Simulation summary

HSE gives PuK₂CsI₆ in R3, no. 146 a computed band-gap energy of 2.98 eV.
HSE gives ZnRaAsF in P4/nmm, no. 129 a computed band-gap energy of 0.86 eV.
r²SCAN predicts that BiMg₃ in P6₃/mmc, no. 194 has a computed band-gap energy of 0.00 eV.
r²SCAN predicts that Hg₂PbCs₃F₉ in P-3m1, no. 164 has a computed band-gap energy of 1.74 eV.
r2SCAN+U predicts that TlSrUCl6 in P-31c has a computed band-gap energy of 2.46 eV.
HSE gives NbIrSr₂O₆ in C2/m, no. 12 a computed band-gap energy of 2.73 eV.
HSE gives AgRbCsP in Ama2, no. 40 a computed band-gap energy of 1.73 eV.
HSE gives Gd₂TeI₂ in R-3m, no. 166 a computed band-gap energy of 0.00 eV.